Computed values

We ran rev-vdW-DF2 on SiH₂I₂ on IrSi(011) (axes b < a < c), Si termination, precovered with 8.9 Cl per nm² (A = 1.57 nm²) (remark: it may split as it lands) and found that its net Bader charge of the adsorbate is 0.07 e, its change in surface work function after adsorption is -0.11 eV and its harmonic ν_max of the adsorbate is 2198 1/cm. When Ru(Me-amd)2(CO)2 adsorbed on Ru(10-15) precovered with 10.6 B per nm² (1.69 nm² cell, Me-amd: N,N'-dimethylacetamidinate) is calculated with rev-vdW-DF2 (remark: the surface itself rearranges; a bond is so stretched that an adsorbate may be little more than its pieces; the search may have missed a lower arrangement of the layer), the net Bader charge of the adsorbate is -0.63 e, the change in surface work function after adsorption is -1.47 eV and the harmonic ν_max of the adsorbate is 3048 1/cm.